DFT results

hybrid DFT (HSE06) predicts that a (010)-oriented surface of YTaN2 (yttrium tantalum nitride) (Pnma, no. 62) (4.8 Å film) (remark: doubtful: it includes the strain energy of another functional's geometry) has a surface energy of 2.10 J/m^2.
hybrid DFT (HSE06) gives a neutral Pd self-interstitial in PdZn2F6 (palladium zinc fluoride) (P-31m, no. 162) (27-atom cell) (remark: doubtful: a missing or small moment may come from starting with too little spin, or none) a DOS within ~0.4 eV of EF of 0.003 states/eV per atom.
r²SCAN+rVV10 predicts that the Mg-Ir compound MgIr4 (I4/m, no. 87) has a calculated band gap of 0.00 eV.
DFT (PBEsol) gives the Sr-Pt-Sn compound Sr5Pt2Sn (Fmmm, no. 69) a DOS within ~0.4 eV of EF of 0.549 states/eV per atom.
hybrid DFT (HSE06) predicts that ordered K0.25Na1.75O (Imm2, no. 44) has a formation energy referenced to the P42/mnm phases of K2O and Na2O of 16.84 meV/atom.
DFT (PBEsol) predicts that the Ba-Sr-Ag compound Ba3SrAg (Pm-3m, no. 221) has a DOS within ~0.4 eV of EF of 1.224 states/eV per atom, an arithmetic mean of the Voigt and Reuss shear moduli of 8.01 GPa, a VRH Young's modulus of 20.32 GPa, an elastic constant C11 of 28.11 GPa, an elastic constant C12 of 7.86 GPa and an elastic constant C44 of 6.85 GPa.
DFT (PBEsol) predicts that a neutral vacancy on the Ti sublattice (site 3 of 3) in Ti5Te (titanium telluride) (Cmmm, no. 65) (36-atom cell) has a DOS within ~0.4 eV of EF of 1.319 states/eV per atom.
DFT (LDA) gives a neutral vacancy on the O sublattice in portlandite (CaH2O2) (45-atom cell, from the pure elements) (remark: doubtful: it includes the strain energy of another functional's geometry) a defect formation energy of 4.71 eV.